{"compound": "the aqueous cleavage of the Si-N bond of Si(NH2)2F-NHSiH3 (a cluster model of silicon nitride) by H2SO4", "system": "3 further explicit waters, etchant at 1 mol/L, its parts already together, an alternative to the lowest path found, associative path", "method": "ωB97M-V/C-PCM//B3LYP-D4", "remark": "this method missed its lab check; ωB97M-V's Si-N barriers are far below those from measured etch rates", "Gibbs free energy barrier at 25 °C (largest rise from the reactants or any preceding minimum) [kJ mol⁻¹]": 38.9}
{"compound": "InGaZnO4 (amorphous, low density, 5.24 g/cm³)", "system": "Zn atom (neighbours O at 1.87, 1.96 and 2.06 Å; H at 1.65 Å; nearest metal Ga at 2.76 Å; 1.65 Å from the defect) at an O vacancy holding one H (charge +1; as H on metal; the missing O was bonded to 2 In and 2 Zn; nearest metals Zn at 1.7 Å, In at 2.3 Å, Zn at 2.4 Å, In at 2.8 Å and Zn at 4.3 Å)", "method": "HSE06 on r2SCAN geometries", "remark": "such values missed their lab check; a learned potential made the glass; includes a lasting rearrangement of the glass", "electric quadrupole interaction constant C_Q(⁶⁷Zn) [MHz]": 19.1, "quadrupolar asymmetry parameter η_Q": 0.87}
{"compound": "otherwise bare Si(001)-2×1 surface with a full top layer of As atoms", "system": "reaction P (adatom) + As (top layer) → P (top layer) + As (adatom) (an adatom's exchange into the top layer), in-plane supercell area 2.36 nm²", "method": "HSE06-D3(BJ)//r2SCAN+rVV10", "remark": "not checked against measurements", "reaction energy [eV]": 0.82, "reaction energy for forming the product at the most favorable site found [eV]": -0.23}
{"compound": "bare Mo(110)", "system": "O atom (bonded to C and Si, and to Mo of the surface; one of 2 alike) of intact adsorbed Si(OEt)4, coverage 0.89 per nm²", "method": "RPBE ΔSCF on r2SCAN+rVV10 geometries", "remark": "its lab check passed, but had no case like this; partly dissociated, with a bond stretched by over 18%", "O 1s core-level binding energy relative to E_F (calibrated against one experimental peak) [eV]": 531.94}
{"compound": "bare Ru(0001) surface", "system": "C atom (in C8H8O2Ru; bonded to O and Ru, and to 3 Ru of the surface; one of 2 alike) of reacted tricarbonyl(1,3-cyclohexadiene)ruthenium (split into C8H8O2Ru (on Ru) and CO (on Ru)), coverage 0.99 × 10¹⁴ cm⁻²", "method": "r2SCAN on r2SCAN+rVV10 geometries", "remark": "other products may be lower", "initial-state Bader charge of C (no core hole) [e]": 0.52, "QTAIM charge of C in the presence of the core hole, including the hole's charge [e]": -0.18, "change in adsorbate Bader electron population from the ground state to the core-hole state (overestimates electron transfer)": 1.08}
{"compound": "gas-phase reaction [Ag(NEtMe)]2 → 2 Ag(NEtMe)", "method": "a collision-limit estimate on r2SCAN-D4//PBE0-D3(BJ)", "remark": "not checked against measurements", "common logarithm of an upper bound on the high-pressure-limit rate constant in s⁻¹ at 200 °C": -1.0, "common logarithm of an upper bound on the high-pressure-limit rate constant in s⁻¹ at 300 °C": 2.7, "common logarithm of an upper bound on the high-pressure-limit rate constant in s⁻¹ at 400 °C": 5.3}
{"compound": "gaseous Mo(C4H6)(CO)2", "system": "name: (butadiene)dicarbonylmolybdenum", "method": "B2GP-PLYP-D3(BJ)//ωB97X-D3(BJ)", "remark": "not checked against measurements; a ground state's spin is unsure", "adiabatic ionization energy (AIE) [eV]": 7.28}
{"compound": "alpha-SnO", "space_group": "P4/nmm", "system": "interstitial Co", "method": "r2SCAN+rVV10", "remark": "a lower state may be missing", "number of unpaired electrons (q = +1)": 2, "m_loc(Co), q = +1, PAW-sphere projection [Bohr magnetons]": 1.59}